Calculated properties

r2SCANh predicts that Ta₂₄Y₇TlN₄₈ in Cm, no. 8 has a theoretical electronic band gap Eg with SOC included of 1.46 eV, a calculated density of 10.70 g/cm³ and an energy relative to competing phases of 96 meV per atom.